{"compound": "Cs4H3Br", "space_group": "Pmmm", "method": "PBEsol", "incompressibility [GPa]": 11}
{"compound": "Ti3FeAl4", "space_group": "P4/mmm", "method": "PET-OMat-S (machine-learned potential)", "incompressibility [GPa]": 117}